Ti2Co2SiGe (P21/m) (2 + 2 superlattice) was studied in r²SCAN, where its mean nearest-neighbour (NN) distance of silicon for a coordination number of 9 equals 2.472 Å and its mean nearest-neighbour (NN) distance of germanium for a coordination number of 9 equals 2.516 Å.